Calculations on the Cs2N3Br(100) surface [P4/mbm, tetragonal] (9.4 Å slab) with HSEsol yield an ionization potential of 5.7 eV. With HLE16, we obtain for the Rb2PuCl6(10-10) surface [P-3m1, trigonal] (6.3 Å slab) an ionization potential of 7.5 eV. With DFT-r2SCAN, we obtain for a Ce-for-Th substitution (CeTh) in a sheet of Th2S2SeH2 (x_Ce = 25%) (remark: doubtful) an ionization potential of 7.5 eV. Calculations on the (010) surface of Pb2CdSSe2 [Imm2] (8.9 Å film) with DFT (LDA) yield an ionization potential of 4.8 eV. Calculations on a nanosheet of ordered Hf0.5Zr0.5S1.75Se0.25 [Cm, monoclinic] (2L) with v2-sregTM yield an ionization potential of 6.4 eV. With HSEsol, we obtain for the RbLiRuF6(11-20) surface [P312, trigonal] (10.6 Å slab) (remark: doubtful) an ionization potential of 7.5 eV. With HISS, we obtain for a (100)-oriented film of Ba2Cu2O3 (~13 Å thick, indexed on the ordered crystal's axes, outermost Ba replaced by Sr) an ionization potential of 5.4 eV. Calculations on a nanosheet of BaV2F12 [P1, triclinic] (2L) with r2SCAN+D3(BJ) yield an ionization potential of 10.4 eV. Calculations on the MgSO4(110) surface [I41/amd, tetragonal] (7.0 Å slab) with r2SCAN+rVV10 yield an ionization potential of 8.2 eV. With SCAN, we obtain for the (001) surface of Na4SnSe4 [P-421c] (14.5 Å film) an ionization potential of 5.9 eV. Calculations on the (100) surface of CdHg2Se2Te [Cmc21] (6.6 Å film) with r2SCAN+D3(BJ)-ATM yield an ionization potential of 5.8 eV. Calculations on the (100) surface of K2CuVSe4 [Fddd] (5.5 Å film) with HISS yield an ionization potential of 4.5 eV. With DFT-r2SCAN, we obtain for the Sr2AlGeP(010) surface [P21/m, monoclinic] (4.2 Å slab) an ionization potential of 2.5 eV. With DFT-r2SCAN, we obtain for the ordered AlAs0.6Sb0.4(010) surface [Cm, monoclinic] (8.3 Å slab) an ionization potential of 5.4 eV. With DFT-r2SCAN, we obtain for the KRhSe2(10-10) surface [P-3m1, trigonal] (6.6 Å slab) an ionization potential of 4.5 eV. With r2SCAN+rVV10, we obtain for the Fe2P2O7(010) surface [C2/m, monoclinic] (11.9 Å slab) (remark: doubtful: the cells may differ in a second way, such as a distortion that only some of them made, so their differences needn't come from the stated change) an ionization potential of 4.1 eV. Calculations on the BaPtTeO6(11-20) surface [P312, trigonal] (10.5 Å slab) with DFT (LDA) (remark: doubtful: the cells may differ in a second way, such as a distortion that only some of them made, so their differences needn't come from the stated change) yield an ionization potential of 5.7 eV. Calculations on the (100) surface of Tl2HgSnTe4 [I-42m] (4.2 Å film) with HISS+SOC yield an ionization potential of 5.5 eV. Calculations on the ordered In0.5Al0.5P0.25Sb0.75(010) surface [Cm, monoclinic] (8.7 Å slab) with HSEsol yield an ionization potential of 5.3 eV. With DFT-PBEsol, we obtain for a (010)-oriented film of Ca2VO4 (~14 Å thick, indexed on the ordered crystal's axes, outermost Ca replaced by Sr) an ionization potential of 1.4 eV. With optB88-vdW, we obtain for a nanosheet of SnHfSe3 [P21/m, monoclinic] (2L) an ionization potential of 5.3 eV. With BLYP, we obtain for the K3CrH6(110) surface [Fm-3m, cubic] (5.9 Å slab) an ionization potential of 2.8 eV. With MS0, we obtain for the CsAuSe2S(001) surface [C2/c, monoclinic] (7.0 Å slab) an ionization potential of 5.0 eV. With BLYP, we obtain for the (100) surface of CsAlTe2 [C2/c] (11.1 Å film) an ionization potential of 3.9 eV. With DFT-HSE06, we obtain for the Sr2SbBr(101) surface [I41/amd, tetragonal] (5.8 Å slab) an ionization potential of 3.4 eV. Calculations on the Sc2Se3(010) surface [P21/m, monoclinic] (7.6 Å slab) with r2SCAN+D3(BJ)-ATM yield an ionization potential of 6.1 eV. With rMGGAC, we obtain for the (100) surface of AgIBr2 [C2/m] (14.7 Å film) an ionization potential of 6.1 eV. Calculations on the (010) surface of Cd4HgS3Te2 [Cm] (8.6 Å film) with SCAN+rVV10 yield an ionization potential of 5.8 eV. With HSE12s, we obtain for the Ti3MoC3(001) surface [Cmcm, orthorhombic] (4.3 Å slab) an ionization potential of 4.0 eV. Calculations on the (11-20) surface of InScO3 [R3m] (5.1 Å film) with DFT-HSE06 yield an ionization potential of 6.9 eV. Calculations on a nanosheet of ordered InSe0.75S0.25 with DFT-HSE06 (remark: doubtful) yield an ionization potential of 6.6 eV. With DFT-r2SCAN, we obtain for the (010) surface of Rb2HOBr [P21/m] (6.6 Å film) an ionization potential of 4.6 eV.